{"compound": "Al6Ga2Ni", "space_group": "#189", "method": "r2SCAN meta-GGA", "Ni–Al nearest-neighbor distance [Å]": 2.46, "Ga–Al nearest-neighbor distance [Å]": 2.58}
{"compound": "Fe3IrPt4", "space_group": "Pmma", "method": "r2SCAN meta-GGA", "Fe–Pt nearest-neighbor distance [Å]": 2.65, "Fe–Ir nearest-neighbor distance [Å]": 2.69, "nearest-neighbour spacing d(Pt–Pt) [Å]": 2.69}
{"compound": "GaLa6Sn", "space_group": "#123", "method": "r2SCAN meta-GGA", "La–Ga nearest-neighbor distance [Å]": 3.49, "nearest-neighbour spacing d(La–La) [Å]": 3.49, "La–Sn nearest-neighbor distance [Å]": 3.54}
{"compound": "O8S2SbTl", "space_group": "#147", "method": "r2SCAN meta-GGA", "S–O nearest-neighbor distance [Å]": 1.45, "Sb–O nearest-neighbor distance [Å]": 2.29, "Tl–O nearest-neighbor distance [Å]": 3.04}
{"compound": "CaGa6La2", "space_group": "#191", "method": "r2SCAN meta-GGA", "nearest-neighbour spacing d(Ga–Ga) [Å]": 2.47, "Ca–Ga nearest-neighbor distance [Å]": 3.33, "La–Ga nearest-neighbor distance [Å]": 3.33}
{"compound": "Rb2CuCl2F2", "space_group": "Immm", "method": "r2SCAN meta-GGA", "Cu–F nearest-neighbor distance [Å]": 2.02, "Cu–Cl nearest-neighbor distance [Å]": 2.26, "Rb–F nearest-neighbor distance [Å]": 2.75}
{"compound": "C13H14N2O5S", "space_group": "#2", "method": "r²SCAN+rVV10", "H–O nearest-neighbor distance [Å]": 0.98, "H–N nearest-neighbor distance [Å]": 1.03, "C–H nearest-neighbor distance [Å]": 1.08, "C–O nearest-neighbor distance [Å]": 1.22, "C–N nearest-neighbor distance [Å]": 1.34, "nearest-neighbour spacing d(C–C) [Å]": 1.36}
{"compound": "Ti5AuGa4", "space_group": "P4/mmm", "method": "r2SCAN meta-GGA", "Ti–Ga nearest-neighbor distance [Å]": 2.78, "nearest-neighbour spacing d(Au–Au) [Å]": 2.82}
{"compound": "BiBr6GaNa2", "space_group": "#146", "method": "r²SCAN+rVV10", "Bi–Br nearest-neighbor distance [Å]": 2.87, "Na–Br nearest-neighbor distance [Å]": 2.91, "Ga–Br nearest-neighbor distance [Å]": 3.01}
{"compound": "CH6Br3CaN3", "space_group": "#62", "method": "r²SCAN+rVV10", "N–H nearest-neighbor distance [Å]": 1.01, "C–N nearest-neighbor distance [Å]": 1.33, "H–Br nearest-neighbor distance [Å]": 2.44, "Ca–Br nearest-neighbor distance [Å]": 2.87}
{"compound": "BiO3Y", "space_group": "#12", "method": "r2SCAN meta-GGA", "Bi–O nearest-neighbor distance [Å]": 2.13, "Y–O nearest-neighbor distance [Å]": 2.21}
{"compound": "SnTe8Ti4", "space_group": "#166", "method": "r²SCAN+rVV10", "Ti–Te nearest-neighbor distance [Å]": 2.77, "Sn–Te nearest-neighbor distance [Å]": 3.03}
{"compound": "K2Cu3RhF12", "space_group": "P-1", "method": "r²SCAN+U", "Rh–F nearest-neighbor distance [Å]": 1.88, "Cu–F nearest-neighbor distance [Å]": 1.89, "K–F nearest-neighbor distance [Å]": 2.62}
{"compound": "GeMnNi14", "space_group": "#123", "method": "r2SCAN meta-GGA", "nearest-neighbour spacing d(Ni–Ni) [Å]": 2.45, "Mn–Ni nearest-neighbor distance [Å]": 2.48, "Ni–Ge nearest-neighbor distance [Å]": 2.48}
{"compound": "Fr2H2Po", "space_group": "#15", "method": "r²SCAN+rVV10", "nearest-neighbour spacing d(H–H) [Å]": 0.75, "Fr–H nearest-neighbor distance [Å]": 3.73, "Fr–Po nearest-neighbor distance [Å]": 3.93}
{"compound": "Ba3GeIn2Si", "space_group": "#44", "method": "r2SCAN meta-GGA", "In–Si nearest-neighbor distance [Å]": 2.70, "In–Ge nearest-neighbor distance [Å]": 2.73, "Ba–Ge nearest-neighbor distance [Å]": 3.54, "Ba–In nearest-neighbor distance [Å]": 3.55}